Calculated properties

Calculations on C2H2 on the Si(100)-(2×1):H surface, one H on every dimer atom (coverage 0.85 per nm², reacted: 2 of its C on 1 Si, inserted into a surface bond, and in the surface 1 Si-Si bond opened) with HSE06-D3//r2SCAN+rVV10 (remark: not checked against measurements; other products may be lower) yield a reactive adsorption energy from the gas (negative if exothermic) of -2.23 eV.

Calculations on benzaldehyde adsorbed on dried amorphous SiO2, with strained, exposed Si and 1.4 free OH per nm² (coverage 0.69 per nm², reacted: its O on 1 Si, 1 of its C on 1 O, inserted into a surface bond, and in the surface 1 Si-O bond opened) with rev-vdW-DF2//r2SCAN+rVV10 (remark: the same calculation in r2SCAN+rVV10 missed its lab check; one small patch, and a learned potential made the glass; the surface is metastable, as it has a lower form; other products may be lower) yield a reactive adsorption energy from the gas (negative if exothermic) of -1.78 eV.

With HSE06-D3//r2SCAN+rVV10, we obtain for BCl3 adsorbed on bare monoclinic HfO2(001) (coverage 0.95 per nm², reacted: split into BCl2 (on Hf and O) and Cl (on Hf), 1 B-Cl bond opened) (remark: not checked against measurements; the surface is metastable, as it has a lower form; other products may be lower) a reactive adsorption energy from the gas (negative if exothermic) of -4.80 eV.

With r2SCAN+rVV10, we obtain for RuO4 adsorbed on Ru(0001)-(2×2)-O with 0.25 ML O in hcp hollows (coverage 0.99 per nm², reacted: split into RuO2 (on Ru) and 2 × O (on Ru), 2 Ru-O bonds opened) (remark: not checked against measurements; other products may be lower) a reactive adsorption energy from the gas (negative if exothermic) of -4.76 eV.

Calculations on AlMe2Cl adsorbed on β-Si3N4(0001) with 6.0 Cl and 6.0 NH per nm² (coverage 0.67 per nm², reacted: split into AlCH3Cl2 (with Cl from the surface, unbound) and CH3 (on Si), 1 Al-C bond opened) with ωB97M-V//r2SCAN+rVV10 (remark: not checked against measurements; counts from the monomer, though the vapour can be largely dimers; other products may be lower) yield a reactive adsorption energy from the gas (negative if exothermic) of -1.18 eV.

With RPBE-D3//r2SCAN+rVV10, we obtain for atomic N adsorbed on amorphous Al2O3 with 7.2 OH per nm² (coverage 0.90 per nm², reacted: NH (with H from the surface, on O)) (remark: not checked against measurements; one small patch, and a learned potential made the glass; the surface is metastable, as it has a lower form; other products may be lower) a reactive adsorption energy from the gas (negative if exothermic) of -2.42 eV.

With RPBE-D3//r2SCAN+rVV10, we obtain for Hf(NMe2)4 adsorbed on fluorinated rutile TiO2(110), with 5.2 terminal F and 5.2 bridging F per nm² (coverage 0.87 per nm², reacted: its Hf on 2 F, rearranged, and in the adsorbate 1 Hf-N and 1 C-H bonds opened and 1 N-H and 1 C-N bonds formed) (remark: not checked against measurements; electrons probably enter the slab's conduction band, so it's sensitive to the cell and method; depends on the slab's thickness; the surface is metastable, as it has a lower form; other products may be lower) a reactive adsorption energy from the gas (negative if exothermic) of -4.23 eV.

Calculations on H2S/RuAl(110), clean surface (coverage 1.00 per nm², reacted: split into S (on Al and Ru) and 2 × H (on Ru), 2 S-H bonds opened) with r2SCAN+rVV10 (remark: this method missed its lab check; other products may be lower) yield a reactive adsorption energy from the gas (negative if exothermic) of -3.79 eV.